Task: estimate the HSE result for a (001)-oriented film of Ag6 Au3 In2 (ca. 10 Å thick, in the ordered crystal's own setting, outermost Ag sites occupied by Cu).
Answer: calculated energy band gap 0.00 eV